crystal, symmetry, system, functional, remark, result
NaIn(110) slab, #227, "top layer NaIn, then NaIn", DFT (r2SCAN), -, surface energy 0.45 J m-2
Li2Sm2Ge3(001) slab, #63, "top layer LiGe, then Sm2Ge", DFT (r2SCAN), -, surface energy 0.94 J m-2
AgGeSeS2(100) slab, #12, "top layer S, then S and Ag", r2SCAN+rVV10, -, surface energy 0.20 J m-2
α-Bi2O2(SeO3), #39, "Mg_Bi, 4c site (0.38, 0.25, 0.47)", r2SCAN+rVV10 with HSE06 band edges, further charges may be stable, transition level ε(0/-) measured from the VBM 0.71 eV; transition level ε(0/-) measured down from the CBM 3.35 eV
Si, -, (Al_Si–Co_i) defect complex, DFT (r2SCAN), -, pair binding energy for Al_Si^- + Co_i^+ → (Al_Si–Co_i)^0 (positive if bound) 0.66 eV
L12 Cu3Ag, Pm-3m, dilute Al solute, DFT (r2SCAN), it replaces Ag; with a chemical potential of 0.0 eV for the replaced atom, solution energy relative to the elemental solute -1.03 eV
trirutile-type MgTa2O6, -, "N_O, 4f position, fractional coordinates 0.31, 0.31, 0", r2SCAN with HSE06 band edges, further charges may be stable, free-to-bound emission linewidth at 300 K (electron capture in charge state 0) 0.77 eV
AgMgVO4, Pnma, Li on Mg's site, r2SCAN with HSE06 band edges, further charges may be stable, transition level ε(0/-) measured from the VBM 0.76 eV; transition level ε(0/-) measured down from the CBM 3.05 eV
β-SbO2, C2/c, "N on O's site, site 8f at 0.09 0.09 0.97, in the growth that favours it most", r2SCAN with HSE06 band edges, -, formation energy with the Fermi level at midgap 2.89 eV
Mg2AsN3, #36, "Al_Mg, in equilibrium with the host's decomposition products", r2SCAN with HSE06 band edges, -, "E_f(q = +1, EF = E_VBM) -1.16 eV; E_f(q = -1, EF = E_VBM) 6.05 eV"
Li3PS4(110) slab, #31, "top layer Li, then S, Li and S, from the bulk band edges", DFT (r2SCAN), -, electron affinity χ 2.86 eV
Mg2SnSiAs4(001) slab, #82, "top layer half a plane of As, then MgSn, from the bulk band edges", r2SCAN+rVV10, -, ionization potential 5.46 eV
CaAl2SiO6, #9, Al_Si, r2SCAN with HSE06 band edges, further charges may be stable, zero-phonon line for electron capture in charge state 0 4.96 eV; reorganisation energy λ for electron capture by a centre of charge 0 1.28 eV; mean phonon energy Eph for capture of an electron by the 0 charge state 72 meV; lower limit of the Huang-Rhys parameter for electron capture at q = 0 17.7; classical CC-diagram barrier to nonradiative electron trapping by a defect of charge 0 2.63 eV; emission peak energy for radiative electron capture in charge state 0 3.67 eV
α-MgAgSb, -, electron trapped by its own lattice distortion, DFT (r2SCAN), no self-trapped carrier was found, polaron stabilization energy 0.00 eV
MgIr2O6, #136, -, DFT (r2SCAN), -, formation energy from the elements -1.35 eV per atom
Tb2CuGe4O12(110) slab, #2, "top layer O, then GeO, O and O", DFT (r2SCAN), 4f levels left out, energy of filled surface states above the top of the valence band 0.22 eV; mean in-plane tensile surface stress 0.2 N/m
Sr2RuO5, #62, "strontium vacancy migration, ion charge: 2, path: the easiest", HSE06 on a learned potential's paths, -, migration energy barrier 0.85 eV
V4O7, P-1, "neutral V vacancy, site 2i at 0.19 0.1 0.26, V-rich", r2SCAN+U, -, formation energy E_f 4.15 eV
SrAgSeF(101) slab, #129, "top layer Se, then AgF, from the bulk band edges", DFT (r2SCAN), -, electron affinity χ 3.90 eV
inverse spinel MgGa2O4, #74, Ce_Mg, r2SCAN with HSE06 band edges, further charges may be stable, emission FWHM at 300 K for hole capture in charge state +1 0.64 eV
HfO2, Pca21, Si on Hf's site next to Sr on Hf's site, hybrid DFT (HSE06), the host may rearrange around Si_Hf–Sr_Hf(0), metastable transition level ε(0/-) measured from the VBM 1.89 eV; metastable transition level ε(0/-) measured down from the CBM 4.20 eV
Sr2Bi2O5, #11, "Sr_i, growth conditions giving the lowest defect formation energy", r2SCAN with HSE06 band edges, further charges may be stable, formation energy with the Fermi level at midgap 2.05 eV
SrPTe3, #14, "V_P, growth conditions giving the lowest defect formation energy", r2SCAN+rVV10 with HSE06 band edges, -, formation energy with the Fermi level at midgap 1.17 eV
orthorhombic PbZrO3, -, O_i, r2SCAN with HSE06 band edges, "From another starting structure this defect rearranged the whole cell, so a lower form exists, its energies are upper limits, and its levels may be wrong", transition level ε(2+/0) measured from the VBM 0.66 eV; transition level ε(2+/0) measured down from the CBM 3.20 eV; transition level ε(0/2-) measured from the VBM 1.36 eV; transition level ε(0/2-) measured down from the CBM 2.49 eV